Computed values

Q: What does DFT (r2SCAN) give for the (110) facet of Cu2HgSiTe4 (space group Pmn21, orthorhombic)?
A: The surface energy γ is 0.19 J/m2.